The reaction Si-N + H2 → Si-H + H-N of one molecule with one Si-N bond in amorphous Si40O40N18C10H14 cell representing SiOCN with 11 at.% H (attack at Si bearing 2 O and 2 N, on one 1.75 Å bond picked for its low-lying product, the leaving N shared by 3 Si at 125° and 126° to the bond) was studied in PBE0-D3(BJ) on r2SCAN+rVV10 geometries (remark: barely checked against measurements; the glass is a bond-switching model; probably about 0.2 eV too low, to judge by coupled cluster on molecules), where its transition-state energy relative to the gas-phase molecule and pristine glass equals 2.19 eV and its E_a (from the molecule's lowest state next to the bond) equals 2.36 eV.

the gas-phase dissociative electron attachment e⁻ + BH(OH)2 → BH(OH) + OH⁻ was studied in ωB97M-V//ωB97X-D3(BJ) (remark: not checked against measurements), where its thermochemical onset at 0 K equals 4.70 eV.

Within r2SCAN, a Ga atom (neighbours O at 1.85, 1.86 and 1.91 Å; H at 1.58 Å; nearest metal In at 2.99 Å; 1.58 Å from the defect) at an O vacancy holding two H (charge +1; as one H on metal and a hydroxyl; the missing O was bonded to 2 In and 1 Ga; nearest metals Ga at 1.9 Å, In at 2.4 Å, In at 2.5 Å, Zn at 3.2 Å and Zn at 3.7 Å) in a-In–Ga–Zn–O with cation ratio In:Ga:Zn = 5:1:6 (remark: not checked against measurements; a learned potential made the glass; this method's Ga and In couplings were 30 to 70% too small in two measured radicals; the isotropic part lacks core polarization; this form is never the stable one in HSE06) is found to have a ⁶⁹Ga isotropic HFC constant of 223 MHz, a ⁶⁹Ga principal HFCC (smallest in magnitude) of 213 MHz, an intermediate-magnitude principal value of the ⁶⁹Ga hyperfine tensor of 214 MHz and a ⁶⁹Ga HFC tensor principal value of greatest magnitude of 243 MHz.

Within r2SCAN, the nearest metal to an H on metal at interstitial H (charge -1) in a-In–Ga–Zn–O with cation ratio In:Ga:Zn = 1:3:2 (remark: such values missed their lab check; a learned potential made the glass; some sites include a lasting rearrangement of the glass; most sites probably have a lower form) is found to have a mean absolute ⁷¹Ga quadrupolar coupling constant C_Q over 6 sites where that atom is Ga of 23.0 MHz, an absolute ⁷¹Ga C_Q (lowest of 6 sites where that metal is Ga) of 15.2 MHz, an absolute ⁷¹Ga C_Q (highest of 6 sites where that metal is Ga) of 40.0 MHz, a standard deviation (1σ) of the magnitude of the ⁷¹Ga quadrupolar coupling constant C_Q over 6 sites where that atom is Ga of 9.1 MHz, a size of the quadrupole coupling C_Q of ⁷¹Ga (mean over the 3 sites where it's bonded to 3 O and 1 H) of 19.3 MHz and a size of the quadrupole coupling C_Q of ⁷¹Ga (mean over the 3 sites where it's bonded to 4 O and 1 H) of 26.8 MHz.

Within scalar-relativistic LDA, a pair of neutral Mo and Pt atoms in vacuum (energies in the center-of-mass system, collision at zero impact parameter, lowest state found) (remark: not checked against measurements; lacks spin-orbit coupling, which matters here) is found to have a minimum approach distance at an energy of 1 eV of 1.735 Å, a minimum approach distance at an energy of 3 eV of 1.686 Å, a minimum approach distance at an energy of 10 eV of 1.569 Å, a minimum approach distance at an energy of 30 eV of 1.402 Å and a minimum approach distance at an energy of 100 eV of 1.175 Å.

The reaction O-H* + HfCp2Cl2 → O-Hf(C5H5)Cl2* + CpH (HfCp2Cl2 = dichlorobis(cyclopentadienyl)hafnium) at a full inhibitor layer of acetic acid (bound by AcOH + OH* → C2H3O2* + H2O; 3.4 per nm²) on amorphous SiO2 with 4.1 OH/nm² (1.45 nm² supercell, gas pressure 10 Pa) was studied in transition-state theory on r2SCAN+rVV10 (remark: not checked against measurements; a spectator ligand has slipped on or left its metal; one patch of a glass that a learned potential made; the slab has a lower form; with estimated vibrations), where its log10(ν / s⁻¹) of the reaction out of the adsorbed state at 250 °C equals 10.6 and its log k (base 10, k in s⁻¹) for the surface reaction from the adsorbed state at 250 °C equals -21.5.

Within LAK on r2SCAN geometries, an O atom (bonded to 4 In; 3.42 Å from the defect) at an O vacancy (charge 0; the missing O was bonded to 3 In and 1 Ga; nearest metals In at 1.8 Å, Ga at 1.9 Å, In at 2.6 Å, In at 3.4 Å and In at 3.6 Å) in a-In–Ga–Zn–O with cation ratio In:Ga:Zn = 2:1:1 (remark: such values missed their lab check; a learned potential made the glass) is found to have a ¹⁷O quadrupolar coupling constant C_Q of 3.21 MHz.

gaseous Al(CH2Ph)Cl2 (name: (benzyl)dichloroaluminium) was studied in ωB97M-V//ωB97X-D3(BJ), where its C 2p AO contribution to the ionized MO (vertical ionization) equals 90 % and its root-mean-square radius of the orbital emptied on vertical ionisation equals 2.2 Å.

A Si atom (in C2H6ClSi; bonded to 2 C and Cl, and to O of the surface) of reacted SiMe2Cl2 (split into C2H6ClSi (on O and Ru) and Cl (on Ru)) on Ru(0001) surface with a 1/4 ML p(2×2) oxygen adlayer in hcp hollow sites (adsorbate coverage of 0.99 per nm²) was studied in PBEsol ΔSCF on r2SCAN+rVV10 geometries (remark: not checked against measurements; other products may be lower), where its core-level Si 2p3/2 binding-energy shift (relative to Si bonded to 2 C and 2 Cl in gaseous SiMe2Cl2, after adding the adsorbate-free surface's work function) equals -1.44 eV.

Within PBE0-D3(BJ)//ωB97X-D3(BJ), the gas-phase dissociative ionization e⁻ + WF2(NH2) → WF2 + NH2⁺ + 2 e⁻ (remark: not checked against measurements; a ground state's spin is unsure) is found to have a thermochemical onset at 0 K of 15.01 eV.

Within r2SCAN+rVV10, rutile TiO2 with 1 Si for Ti in 8 formula units ((110) film clamped to the lattice of MoO2, space group Cm) (remark: not checked against measurements; for one orientation of the dopants) is found to have a normalized projection of the VBM onto O atoms of 0.94, a normalized projection of the VBM onto Ti atoms of 0.06, a Ti weight at the conduction band minimum (CBM) of 0.94 and an O weight at the conduction band minimum (CBM) of 0.06.

Within transition-state theory on RPBE//r2SCAN+rVV10, the etch step (*Si)3Si(CH3) + HF(g) + H2O(g) → (*Si)2SiF(CH3) + *SiH + H2O(g) (HF breaking the Si-Si back bond, with H2O as the proton's relay) on Si(111):CH3 (one CH3 bound to each first-layer Si) (1.15 nm² supercell) (remark: r2SCAN+rVV10 missed its lab check on barriers) is found to have a log10 k (k in s⁻¹, reaction from the adsorbed state, 25 °C) of -56.2 and a log10 k (k in s⁻¹, reaction from the adsorbed state, 250 °C) of -28.1.

the ligand-exchange pathway from WOF4 + Zn(C2H5)2 to WO(C2H5)F3 + Zn(C2H5)F in the gas phase was studied in r2SCAN-D4//ωB97X-D3(BJ) (remark: not checked against measurements), where its H(products) − H(reactants) at 298 K equals 15.6 kJ/mol.

A C atom (in C4O4W; bonded to O and W, and to Ir of the surface) of reacted W(CO)6 (split into C4O4W (on Ir and O) and 2 × CO (on Ir)) on Ir(111) surface with a 1/4 ML (2×2) oxygen overlayer in fcc hollow sites (adsorbate coverage of 0.98 per nm²) was studied in RPBE ΔSCF on r2SCAN+rVV10 geometries (remark: its lab check passed, but had no case like this; other products may be lower), where its carbon 1s electron binding energy below the Fermi level after calibration against a single experimental peak equals 285.32 eV.

H at the Σ13 (431)[-111] symmetric tilt grain boundary in fcc Cu (interstitial, 3.07 solute atoms per nm²) was studied in LAK + Landauer transport (remark: the same calculation in r2SCAN missed its lab check on pure metals' clean boundaries; the solute changed the boundary's structure; may not be converged), where its Δγ_GB (specific resistance change from the clean GB) equals 0.083 fΩ m², its resistance-area product equals 0.229 fΩ m², its electron reflection coefficient R (mean) equals 20.9 % and its Landauer conductance per unit cross-sectional area equals 0.9128 ×10¹⁵ S/m².

A substitutional copper impurity at the titanium site in anatase TiO2 (I4_1/amd) (charge 0, spin 3/2, about C2v symmetry, nucleus: Ti with 6 O at 1.81 to 2.10 Å, 3.15 Å from the atom with the most spin, mean of 2 alike) was studied in HSE06 (remark: a lower, rearranged state exists), where its local spin population from Voronoi analysis equals -0.022 electrons, its l = 0 projected spin population in the atom's PAW sphere equals -0.002 electrons, its site-projected net spin of p character (PAW sphere) equals -0.003 electrons and its d-orbital spin population in the atom's PAW sphere equals -0.021 electrons.